Simulation summary

Fe6Co6PtNi (No. 99), biaxially strained by +1% in the (100) plane by PET-OMat-S (machine-learned potential) => strain energy 0.980 meV/atom, avg. in-plane stress (+ = tension) 1.386 GPa
SrGaAl2Si (P-3m1), +2% uniaxial strain along [1-100], other dimensions held by PET-MAD-S 1.6 (machine-learned potential) => strain energy 2.787 meV/atom, axial stress under uniaxial loading (tensile positive) 1.881 GPa
ordered Ge0.5Sn0.5Se2, two-dimensional crystal, +0.8% equibiaxial in-plane strain by SevenNet-l3i5+D3(BJ) (machine-learned potential) => strain energy 1.213 meV/atom, avg. in-plane σ_2D (tension > 0) 0.590 N/m
ordered Sn0.25Si0.75C (No. 38), ε_[100] = -1.6%, uniaxial by SevenNet-l3i5 (machine-learned potential) => strain energy 2.920 meV/atom, axial stress under uniaxial loading (tensile positive) -4.961 GPa
ordered BiSbSe0.5Te2.5, two-dimensional crystal, uniaxial Δa/a_0 = +3% at fixed transverse dimensions, with a the shortest lattice vector by PBEsol => strain energy 4.904 meV/atom, 2D uniaxial stress σ (positive in tension) 1.744 N/m
TaNbO5 (Pmn21), +2.4% biaxial strain in the (001) plane, other dimensions held by PBE => strain energy 15.34 meV/atom, avg. in-plane stress (+ = tension) 7.066 GPa
ordered Ga0.5Al0.5As (No. 160), biaxially strained by -0.8% in the (0001) plane by MACE-MPA-0 (machine-learned potential) => strain energy 1.503 meV/atom, avg. in-plane stress (+ = tension) -1.295 GPa
Co2HfSi2 (No. 139), biaxially strained by -2.4% in the (001) plane by PET-OMat-S (machine-learned potential) => strain energy 16.33 meV/atom, avg. in-plane stress (+ = tension) -8.348 GPa